With DFT-PBEsol, we obtain for ScGaN₂ in P3m1, no. 156 a density of 4.643 g/cm³, a mean distance to the nearest neighbour of 1.984 Å, a lattice constant a of 3.359 Å, a lattice constant c of 5.223 Å and a mean distance from the Sc site to its 4 nearest neighbours of 2.057 Å.